Calculated properties

Q: What does r2SCAN meta-GGA give for LiNiY [Pmma, orthorhombic] (constrained to the YNiCu lattice)?
A: The theoretical band gap is 0.0 eV.